DFT results

| Crystal | Symmetry | System | Method | Remark | A_iso(¹⁷⁷Hf) [MHz] | ¹⁷⁷Hf dipolar HFC A_dip (A∥ = A_iso + 2A_dip) [MHz] |
|---|---|---|---|---|---|---|
| ordered Hf0.5Zr0.5O2 | #7 | Y–La defect pair (Y_Hf–La_Zr), polar orthorhombic phase, Hf and Zr in alternate (001) planes, charge -1, spin 1/2, about C1 symmetry, nucleus: Hf with 7 O at 2.01 to 2.34 Å, 2.06 Å from the atom with the most spin | PBEsol on HSE06 geometries | this charge is never the stable one; the isotropic part lacks core polarization | -15.8 | -0.74 |
| m-HfO2 | - | La–F defect pair (La_Hf–F_O), charge +1, spin 1/2, on the O site with 3 Hf at a mean 2.08 Å, about C1 symmetry, nucleus: Hf with 7 O at 2.03 to 2.23 Å, 3.11 Å from the atom with the most spin | PBEsol on HSE06 geometries | the isotropic part lacks core polarization | -6.84 | -0.26 |
| zircon-type HfSiO4 | - | Bi dopant on a Hf site (Bi_Hf), charge 0, spin 1/2, about D2d symmetry, nucleus: Hf with 8 O at 2.10 to 2.29 Å, 3.65 Å from the atom with the most spin, mean of 4 alike | PBEsol on HSE06 geometries | the isotropic part lacks core polarization | -3.58 | -0.13 |